* V₃B₄ in Immm, no. 71: linear response in r²SCAN EPC constant λ calculated with r2SCAN 0.28
* SiO₂ in I4̄2d, no. 122: PBE0 computed band gap 8.28 eV; vs experimental value: SiO2 (phase not stated): band gap 9.0 eV (300 K)
* Hf2TiO6 in P321: r2SCAN calculated density 7.96 g/cm³, cohesive energy (E_coh) 7.44 eV/atom
* Ca2La3RuPb3 in P63/mcm: r2SCAN mean atomic volume 30.9 Å³ per atom